First-principles data

rev-vdW-DF2//r²SCAN+rVV10 predicts that the etch step (*O)2SiF2 + Cl2(g) → (*O)SiClF2 + *OCl (Cl2 breaking the Si-O back bond; once the site has reacted with 1 HF) on hydroxylated α-quartz SiO2(10-10) with 7.6 vicinal silanols nm⁻² (supercell cross-section 1.31 nm²) (remark: r2SCAN+rVV10 missed its lab check on barriers; a lower path may exist) has an activation barrier (from the adsorbed state) of 2.86 eV, a transition-state energy (relative to the separated reactants) of 2.52 eV, a reverse barrier of 0.58 eV and an overall barrier (largest rise from any state to a later one) of 2.86 eV.